DFT results

Task: estimate the r2SCAN meta-GGA result for Ba2NbSnO6 in Fm-3m, cubic (remark: doubtful: the cell and its end members may not have kept one structure).
Answer: ΔE_mix vs. Pm-3m BaSnO3 and Pm-3m BaNbO3 75.81 meV per atom